First-principles data

When Pb3SrI2Br6 (space group C2/m, No. 12) is calculated with r²SCAN+rVV10, the formation energy per atom is -1.3 eV atom⁻¹.
We ran r2SCAN on Al2Cu3Pd (space group Fddd, No. 70) and found that its formation energy per atom is -0.4 eV atom⁻¹.
When CuAuSe2 (space group C2/m) is calculated with r²SCAN+rVV10, the formation energy per atom is -0.1 eV atom⁻¹.
We ran r2SCAN on Fe4ScYB4 (space group P4/mmm, No. 123) and found that its formation energy per atom is -0.4 eV atom⁻¹.
We ran r2SCAN on IrK3Cs2O6 (space group C2/m, No. 12) and found that its formation energy per atom is -1.3 eV atom⁻¹.
When Sn3Zr4Hf2C3 (space group C2/c, No. 15) is calculated with r2SCAN, the formation energy per atom is -0.9 eV atom⁻¹.
We ran r²SCAN+rVV10 on CuRe2O8·4H2O (space group P-1, No. 2) and found that its formation energy per atom is -1.3 eV atom⁻¹.
When TiCeCsS4 (space group P21/m, No. 11) is calculated with r²SCAN+rVV10, the formation energy per atom is -1.9 eV atom⁻¹.
We ran r²SCAN+rVV10 on AuGeTe (space group Pmn21, No. 31) and found that its formation energy per atom is 0.0 eV atom⁻¹.
We ran r²SCAN+rVV10 on Cs2NaInI4 (space group P2/m) and found that its formation energy per atom is -1.3 eV atom⁻¹.
When Pb2CaRb3F9 (space group P-3m1, No. 164) is calculated with r2SCAN, the formation energy per atom is -3.0 eV atom⁻¹.
We ran r2SCAN on Zn2Zr3O (space group P4132, No. 213) and found that its formation energy per atom is -1.1 eV atom⁻¹.
When ZnIrCaSr (space group R3m, No. 160) is calculated with r²SCAN+rVV10, the formation energy per atom is -0.3 eV atom⁻¹.
When Ce3BaK2O8 (space group R3m, No. 160) is calculated with r2SCAN, the formation energy per atom is -3.1 eV atom⁻¹.
When Sc3HfAu4 (space group R-3m) is calculated with r2SCAN, the formation energy per atom is -0.7 eV atom⁻¹.
When MnCu2Cs3Cl9 (space group P-3m1, No. 164) is calculated with r²SCAN+U+rVV10, the formation energy per atom is -1.6 eV atom⁻¹.